* Al [Fm-3m]: r2SCAN, for the best-conducting or the mean polarisation lowest plasmon excitation energy (polarization-averaged or polarized along the best-conducting direction) 16.10 eV
* CdIn4As4Se [R3m], temperature: 300: HSE06 (remark: k-mesh untested) κL along the highest-κL direction (BTE, HSE06, 300 K) 11.92 W m⁻¹ K⁻¹, Tr(κL)/3 of the isotope-pure crystal at 300 K from the phonon Boltzmann equation with HSE06 11.01 W m⁻¹ K⁻¹, lattice thermal conductivity along the a axis at 300 K from the Boltzmann transport equation with HSE06 11.92 W m⁻¹ K⁻¹, lattice thermal conductivity along the b axis at 300 K from the Boltzmann transport equation with HSE06 11.92 W m⁻¹ K⁻¹, component of the lattice thermal conductivity tensor along c at 300 K (DFT-HSE06, BTE) 8.95 W m⁻¹ K⁻¹
* PdSe [P42/m]: r2SCAN+rVV10 bulk modulus 109 GPa
* Sr2Ni3Ge5 [#72]: r2SCAN, for the best-conducting or the mean polarisation (remark: above a zero of ε1 at 3.23 eV that is too damped to count) lowest plasmon excitation energy (polarization-averaged or polarized along the best-conducting direction) 14.63 eV
* Li2SrAg2Sb2 [R-3m]: r²SCAN density ρ 5.73 g/cm3, energy relative to the most stable decomposition products -15 meV atom⁻¹, E_coh per atom 2.93 eV/atom, electronic density of states at the Fermi level N(EF) 0.08 per eV per atom
* Zn2InCr3S8 [#166]: r²SCAN maximum atomic magnetic moment μ_max 2.77 μB, net magnetization 0.00 T, energetic preference for ferromagnetism over the lowest-lying alternative ordering -9 meV per magnetic atom
* Ga2VO4 [#91], temperature: 300, grain: 50: Boltzmann equation in PET-OMat, on a structure that the potential relaxed and DFT didn't (remark: without scattering by spins) b-axis lattice thermal conductivity at 300 K (machine-learned interatomic potential, phonon BTE) 17.57 W m⁻¹ K⁻¹, κL along c at 300 K (MLIP-BTE) 18.52 W m⁻¹ K⁻¹, direction-averaged κL for 50 nm grains at 300 K from the phonon BTE with an MLIP 6.51 W m⁻¹ K⁻¹
* NiP2O6 [#15]: r2SCAN+U magnetic moment 0.00 μ_B/atom